First-principles data

DFT (LDA) run on perovskite (BaTiO3)_8 containing 1 substitutional Ca at Ba positions, stress-free, space group Cm, pseudocubic axes a ≤ b ≤ c, single domain at 0 K and fixed strain (remark: the same calculation in r2SCAN+rVV10 missed its lab check; functionals disagree over twofold along one direction; functionals give different space groups; the cell is polar, so this may be a frozen ferroelectric's response) finished: average static permittivity ⟨ε_s⟩ = 260, static dielectric constant along a = 365, static ε_r along b = 365, total (ionic + electronic) dielectric constant in the c direction = 49.5
DFT (r2SCAN) run on P42/nmc HfO2 containing 6.25 cation% Al, compensating O vacancies on 1.56% and further uncompensated O vacancies on 1.56% of the O sites, stress-free, one quasi-random Hf30Al2O62 cell (remark: the same calculation in r2SCAN+rVV10 missed its lab check; the tetragonal cell is distorted, and is tetragonal only on average; the cell is held, and may deform if free) finished: mean static k value at fixed strain = 28.6, lowest principal static dielectric constant at constant strain = 20.5, intermediate principal component of the static permittivity tensor (clamped) = 30.8, highest principal component of the static clamped-strain permittivity = 34.5
DFT (LDA) run on rutile TiO2 supercell (8 formula units) containing 1 oxygen vacancy and 2 Al substituting for Ti, lowest arrangement found, (100) film at +1% biaxial strain, space group P1, the ideal rutile cell's axes, single domain at 0 K and fixed strain (remark: the same calculation in r2SCAN+rVV10 missed its lab check; undoped rutile TiO2 comes out much too soft) finished: average static permittivity ⟨ε_s⟩ = 46.2, zero-frequency dielectric constant for E ⊥ film plane = 30.0, static dielectric constant along a = 30.1, static ε_r along b = 31.7, total (ionic + electronic) dielectric constant in the c direction = 76.9
r2SCAN+rVV10 with PBEsol's Born charges and ε∞ run on SrTiO3 perovskite, (111) film at +3% biaxial strain, space group Cc, pseudocubic axes a ≤ b ≤ c, single domain at 0 K and fixed strain (remark: this method missed its lab check; the cell is polar, so this may be a frozen ferroelectric's response; omits the quantum motion that keeps real SrTiO3 non-polar) finished: average static permittivity ⟨ε_s⟩ = 89.8, zero-frequency dielectric constant for E ⊥ film plane = 62.6, static dielectric constant along a = 58.5, static ε_r along b = 105, total (ionic + electronic) dielectric constant in the c direction = 106
r2SCAN+rVV10 with PBEsol's Born charges and ε∞ run on Ba3Ti2O7 member of the Ruddlesden-Popper homologous series, (001) film at +2% biaxial strain, space group Fmm2, the ideal Ruddlesden-Popper cell's axes a ≤ b, single domain at 0 K and fixed strain (remark: this method missed its lab check) finished: average static permittivity ⟨ε_s⟩ = 28.3, zero-frequency dielectric constant for E ⊥ film plane = 23.2, static dielectric constant along a = 30.9, static ε_r along b = 30.9, total (ionic + electronic) dielectric constant in the c direction = 23.2
DFT-PBEsol run on Sn-substituted HfO2 (monoclinic, P21/c) with a Sn cation fraction of 12.5%, stress-free, one quasi-random Hf28Sn4O64 cell finished: mean static k value at fixed strain = 18.0, lowest principal static dielectric constant at constant strain = 14.9, intermediate principal component of the static permittivity tensor (clamped) = 18.6, highest principal component of the static clamped-strain permittivity = 20.6
DFT (r2SCAN) run on tetragonal (P42/nmc) HfO2, stress-free (remark: the same calculation in r2SCAN+rVV10 missed its lab check; functionals disagree widely) finished: mean static k value at fixed strain = 122.1, lowest principal static dielectric constant at constant strain = 16.7, intermediate principal component of the static permittivity tensor (clamped) = 169.6, highest principal component of the static clamped-strain permittivity = 180.0
DFT (LDA) run on SrZrO3 perovskite, (110) film at -2% biaxial strain, space group Pnma, pseudocubic axes a ≤ b, single domain at 0 K and fixed strain (remark: not checked against measurements) finished: average static permittivity ⟨ε_s⟩ = 28.7, zero-frequency dielectric constant for E ⊥ film plane = 31.9, static dielectric constant along a = 30.0, static ε_r along b = 30.0, total (ionic + electronic) dielectric constant in the c direction = 26.1
DFT (r2SCAN) run on tetragonal P42/nmc Hf0.5Zr0.5O2 with Gd substituting 6.25% of the cation sites and charge-compensating vacancies on 1.56% of the O sites, clamped to the polar phase's (111) plane at +3% biaxial strain, in its own lowest orientation, one quasi-random Hf15Zr15Gd2O63 cell (remark: the same calculation in r2SCAN+rVV10 missed its lab check; the tetragonal cell is distorted, and is tetragonal only on average) finished: mean static k value at fixed strain = 32.4, static ε^S_33 in the film frame, fourfold axis at ~55° to the film normal = 24.1, lowest principal static dielectric constant at constant strain = 22.5, intermediate principal component of the static permittivity tensor (clamped) = 28.5, highest principal component of the static clamped-strain permittivity = 46.3
DFT (LDA) run on anatase TiO2 with 1 Si for Ti in 8 formula units, (101) film at 0% biaxial strain, space group P-42m, the ideal anatase cell's axes, single domain at 0 K and fixed strain (remark: the same calculation in r2SCAN+rVV10 missed its lab check) finished: average static permittivity ⟨ε_s⟩ = 34.2, zero-frequency dielectric constant for E ⊥ film plane = 37.3, static dielectric constant along a = 39.4, static ε_r along b = 39.4, total (ionic + electronic) dielectric constant in the c direction = 23.8
r2SCAN+rVV10 run on Sb-doped monoclinic Hf0.5Zr0.5O2 (P21/c) with Sb on 18.8% of cation sites and charge-compensating vacancies on 4.69% of O sites, stress-free, one quasi-random Hf13Zr13Sb6O61 cell finished: mean static k value at fixed strain = 21.8, lowest principal static dielectric constant at constant strain = 18.6, intermediate principal component of the static permittivity tensor (clamped) = 21.8, highest principal component of the static clamped-strain permittivity = 24.9
hybrid DFT (HSE06) run on Yb-doped monoclinic HfO2 (P21/c) with Yb on 12.5% of cation sites and charge-compensating vacancies on 3.12% of O sites, stress-free, one quasi-random Hf28Yb4O62 cell finished: mean static k value at fixed strain = 16.3, lowest principal static dielectric constant at constant strain = 14.1, intermediate principal component of the static permittivity tensor (clamped) = 16.7, highest principal component of the static clamped-strain permittivity = 18.1
DFT (LDA) run on monoclinic (P21/c) Hf0.5Zr0.5O2 with Ga on 12.5% of the cation sites and compensating vacancies on 3.12% of the O sites, clamped to the polar phase's (001) plane at 0% biaxial strain, in its own lowest orientation, one quasi-random Hf14Zr14Ga4O62 cell (remark: not checked against measurements) finished: mean static k value at fixed strain = 17.9, zero-frequency out-of-plane permittivity, strain-clamped, with the long axis along the film normal and an in-plane twofold axis = 15.6, ⟨ε_∞⟩ = 5.02, lowest principal static dielectric constant at constant strain = 15.5, intermediate principal component of the static permittivity tensor (clamped) = 18.8, highest principal component of the static clamped-strain permittivity = 19.5
DFT-PBEsol run on anatase TiO2 with 2 Al for Ti and 2 interstitial H in 8 formula units, lowest arrangement found, stress-free, space group P21, the ideal anatase cell's axes a ≤ b, single domain at 0 K and fixed strain (remark: the same calculation in r2SCAN+rVV10 missed its lab check) finished: average static permittivity ⟨ε_s⟩ = 30.2, static dielectric constant along a = 37.0, static ε_r along b = 37.0, total (ionic + electronic) dielectric constant in the c direction = 16.7
r2SCAN+rVV10 run on m-Hf0.5Zr0.5O2 (P21/c), clamped to the polar phase's (001) plane at +3% biaxial strain, in its own lowest orientation, one quasi-random Hf16Zr16O64 cell (remark: not checked against measurements) finished: mean static k value at fixed strain = 18.8, clamped static ε_⊥ with the long axis and the twofold axis in-plane = 20.9, ⟨ε_∞⟩ = 4.71, lowest principal static dielectric constant at constant strain = 15.9, intermediate principal component of the static permittivity tensor (clamped) = 19.6, highest principal component of the static clamped-strain permittivity = 21.0
DFT (LDA) run on tetragonal (P42/nmc) Hf0.5Zr0.5O2 with uncompensated O vacancies on 3.12% of the O sites, clamped to the polar phase's (001) plane at 0% biaxial strain, in its own lowest orientation, one quasi-random Hf16Zr16O62 cell (remark: the same calculation in r2SCAN+rVV10 missed its lab check) finished: mean static k value at fixed strain = 56.4, zero-frequency out-of-plane permittivity, strain-clamped, with in-plane fourfold axis = 76.0, lowest principal static dielectric constant at constant strain = 19.1, intermediate principal component of the static permittivity tensor (clamped) = 73.2, highest principal component of the static clamped-strain permittivity = 77.0
r2SCAN+rVV10 run on polar orthorhombic (Pca21) ZrO2 with Ce on 12.5% of the cation sites, (001) film at -2% biaxial strain, one quasi-random Zr28Ce4O64 cell (remark: not checked against measurements) finished: mean static k value at fixed strain = 26.4, ε_zz^S (static, z along the film normal) = 30.9, ⟨ε_∞⟩ = 5.31, ε_a at fixed strain (static, long axis) = 22.0, ε_22(0), electronic plus ionic, at fixed strain = 26.3, κ along the polar axis c (static, fixed strain) = 30.9
hybrid DFT (HSE06) run on monoclinic (P21/c) Hf0.5Zr0.5O2 with Mo on 12.5% of the cation sites and compensating vacancies on 6.25% of the cation sites, stress-free, one quasi-random Zr14Hf12Mo4O64 cell finished: mean static k value at fixed strain = 20.1, lowest principal static dielectric constant at constant strain = 16.8, intermediate principal component of the static permittivity tensor (clamped) = 20.5, highest principal component of the static clamped-strain permittivity = 23.1
DFT (LDA) run on Te-substituted HfO2 (monoclinic, P21/c) with a Te cation fraction of 3.12%, stress-free, one quasi-random Hf31TeO64 cell finished: mean static k value at fixed strain = 18.2, lowest principal static dielectric constant at constant strain = 15.0, intermediate principal component of the static permittivity tensor (clamped) = 19.0, highest principal component of the static clamped-strain permittivity = 20.5
DFT (r2SCAN) run on Hf0.5Zr0.5O2, tetragonal, S.G. P42/nmc, N on 9.38% of anion sites, compensating O vacancies on 4.69% of O sites, stress-free, one quasi-random Hf16Zr16O55N6 cell (remark: the same calculation in r2SCAN+rVV10 missed its lab check) finished: mean static k value at fixed strain = 39.1, lowest principal static dielectric constant at constant strain = 22.9, intermediate principal component of the static permittivity tensor (clamped) = 38.5, highest principal component of the static clamped-strain permittivity = 55.8
r2SCAN+rVV10 run on Sc-doped monoclinic Hf0.5Zr0.5O2 (P21/c) with Sc on 6.25% of cation sites and charge-compensating vacancies on 1.56% of O sites, clamped to the polar phase's (111) plane at +1% biaxial strain, in its own lowest orientation, one quasi-random Hf15Zr15Sc2O63 cell (remark: not checked against measurements) finished: mean static k value at fixed strain = 19.4, out-of-plane static permittivity at fixed strain, long axis about 55° and twofold axis about 55° from the film normal, with the normal inside the obtuse monoclinic angle = 20.3, ⟨ε_∞⟩ = 4.86, lowest principal static dielectric constant at constant strain = 17.3, intermediate principal component of the static permittivity tensor (clamped) = 20.0, highest principal component of the static clamped-strain permittivity = 21.0
DFT (r2SCAN) run on tetragonal (P42/nmc) HfO2 with Gd on 12.5% of the cation sites and Nb on 12.5% of the cation sites, stress-free, one quasi-random Hf24Gd4Nb4O64 cell (remark: the same calculation in r2SCAN+rVV10 missed its lab check; the tetragonal cell is distorted, and is tetragonal only on average) finished: mean static k value at fixed strain = 39.3, lowest principal static dielectric constant at constant strain = 21.8, intermediate principal component of the static permittivity tensor (clamped) = 45.0, highest principal component of the static clamped-strain permittivity = 51.2
DFT (LDA) run on P42/nmc Hf0.5Zr0.5O2 containing 6.25 cation% La, 3.12 cation% Ge and compensating vacancies on 1.56% of O sites, stress-free, one quasi-random Zr15Hf14La2GeO63 cell (remark: the same calculation in r2SCAN+rVV10 missed its lab check) finished: mean static k value at fixed strain = 35.1, lowest principal static dielectric constant at constant strain = 23.6, intermediate principal component of the static permittivity tensor (clamped) = 39.2, highest principal component of the static clamped-strain permittivity = 42.5
DFT (LDA) run on charge-compensated Gd/Ti co-doped polar orthorhombic HfO2 (Pca2_1) with Gd on 12.5% and Ti on 6.25% of cation sites and vacancies on 3.12% of O sites, stress-free, one quasi-random Hf26Gd4Ti2O62 cell (remark: the polar phase is strongly distorted) finished: mean static k value at fixed strain = 23.4, ε_a at fixed strain (static, long axis) = 20.2, ε_22(0), electronic plus ionic, at fixed strain = 24.7, κ along the polar axis c (static, fixed strain) = 25.4
DFT-PBEsol run on tetragonal (P42/nmc) Hf0.5Zr0.5O2 with Al on 6.25% of the cation sites, Sc on 6.25% of the cation sites and compensating vacancies on 3.12% of the O sites, stress-free, one quasi-random Hf14Zr14Al2Sc2O62 cell (remark: the same calculation in r2SCAN+rVV10 missed its lab check; the tetragonal cell is distorted, and is tetragonal only on average; the cell is held, and may deform if free; linear only in small fields) finished: mean static k value at fixed strain = 54.4, lowest principal static dielectric constant at constant strain = 25.9, intermediate principal component of the static permittivity tensor (clamped) = 39.3, highest principal component of the static clamped-strain permittivity = 98.1
DFT-PBEsol run on Ba- and Ta-codoped o-ZrO2 (Pca2₁), Ba at 3.12% and Ta at 6.25% of the cation sublattice, stress-free, one quasi-random Zr29Ta2BaO64 cell finished: mean static k value at fixed strain = 27.9, ε_a at fixed strain (static, long axis) = 24.1, ε_22(0), electronic plus ionic, at fixed strain = 31.2, κ along the polar axis c (static, fixed strain) = 28.3
DFT-PBEsol run on polar orthorhombic (Pca21) ZrO2 with Lu on 3.12% of the cation sites and Nb on 3.12% of the cation sites, stress-free, one quasi-random Zr30LuNbO64 cell finished: mean static k value at fixed strain = 26.7, ε_a at fixed strain (static, long axis) = 23.0, ε_22(0), electronic plus ionic, at fixed strain = 29.3, κ along the polar axis c (static, fixed strain) = 27.8
DFT (LDA) run on perovskite SrTiO3 with 1 Sc for Ti and 1 interstitial H in 4 formula units, lowest arrangement found, stress-free, space group P1, pseudocubic axes a ≤ b ≤ c, single domain at 0 K and fixed strain (remark: the same calculation in r2SCAN+rVV10 missed its lab check; functionals disagree over twofold along one direction; the cell is polar, so this may be a frozen ferroelectric's response; omits the quantum motion that keeps real SrTiO3 non-polar) finished: average static permittivity ⟨ε_s⟩ = 71.6, static dielectric constant along a = 59.1, static ε_r along b = 120, total (ionic + electronic) dielectric constant in the c direction = 36.1
DFT-PBEsol run on perovskite (BaTiO3)_8 containing 7 substitutional Sn at Ti positions, one quasi-random cell, stress-free, space group Pm-3m, pseudocubic axes a ≤ b ≤ c, single domain at 0 K and fixed strain (remark: the same calculation in r2SCAN+rVV10 missed its lab check; its symmetry isn't settled) finished: average static permittivity ⟨ε_s⟩ = 28.2, static dielectric constant along a = 28.2, static ε_r along b = 28.2, total (ionic + electronic) dielectric constant in the c direction = 28.2
DFT (LDA) run on Nd-doped monoclinic Hf0.5Zr0.5O2 (P21/c) with Nd on 18.8% of cation sites and charge-compensating vacancies on 4.69% of O sites, stress-free, one quasi-random Hf13Zr13Nd6O61 cell (remark: a more distorted form of the stress-free monoclinic phase is lower) finished: mean static k value at fixed strain = 18.5, lowest principal static dielectric constant at constant strain = 16.4, intermediate principal component of the static permittivity tensor (clamped) = 19.0, highest principal component of the static clamped-strain permittivity = 20.1
DFT (r2SCAN) run on In-doped monoclinic ZrO2 (P21/c) with In on 6.25% of cation sites and charge-compensating vacancies on 1.56% of O sites, clamped to the polar phase's (111) plane at +2% biaxial strain, in its own lowest orientation, one quasi-random Zr30In2O63 cell (remark: not checked against measurements) finished: mean static k value at fixed strain = 21.2, out-of-plane static permittivity at fixed strain, long axis about 55° and twofold axis about 55° from the film normal, with the normal inside the obtuse monoclinic angle = 21.7, ⟨ε_∞⟩ = 4.94, lowest principal static dielectric constant at constant strain = 18.0, intermediate principal component of the static permittivity tensor (clamped) = 22.3, highest principal component of the static clamped-strain permittivity = 23.4
DFT (LDA) run on rutile TiO2 with 2 Ti replaced by Sn in a supercell of 8 formula units, one quasi-random cell, stress-free, space group P1, the ideal rutile cell's axes a ≤ b, single domain at 0 K and fixed strain (remark: the same calculation in r2SCAN+rVV10 missed its lab check; functionals disagree on how polar it is; the cell is polar, so this may be a frozen ferroelectric's response; undoped rutile TiO2 comes out much too soft) finished: average static permittivity ⟨ε_s⟩ = 157, static dielectric constant along a = 197, static ε_r along b = 212, total (ionic + electronic) dielectric constant in the c direction = 63.8